DFT results

crystal  system  method  remark  result
monoclinic HfO2 with 1.5 S-for-O substitutions per nm² on its originally clean (-111) facet  in-plane supercell area: 1.31 nm2  r²SCAN+rVV10  -  Q_Bader (mean) of added S bound to 3 Hf -1.22 e; mean S-Hf bond length for added sulfur bonded to 3 Hf 2.602 Å
a rearranged form of amorphous SiO2 with F, after replacing 2.1 O per nm² by 2 F each  1.45 nm² cell  r²SCAN+rVV10  one patch of a glass that a learned potential made  Q_Bader (mean) of added F bound to 1 Si -0.86 e; mean F-Si bond length for added fluorine bonded to 1 Si 1.571 Å